Compound; Symmetry; System; Functional; Remark; Formation energy [eV]
ordered AlAs0.5Sb0.5; C222; neutral Sb-site vacancy (VSb) (site 1 of 2), pure-element reservoirs, 24-atom supercell; PET-OMat-S (machine-learned potential); -; 3.15
Ga6As5Sb; P1; neutral As-site vacancy (VAs) (site 5 of 5), pure-element reservoirs, 24-atom supercell; r2SCAN; -; 3.32
beta-Ge3N4; -; neutral interstitial N (N_i), in the germanium-rich limit, using a cell of 28 atoms; PBE+D3; doubtful: it includes the strain energy of another functional's geometry; 4.65
Zn5MgO6; P3m1; neutral O-site vacancy (VO) (site 2 of 6), pure-element reservoirs, 36-atom supercell; MACE-MPA-0+D3(BJ) (machine-learned potential); -; 4.32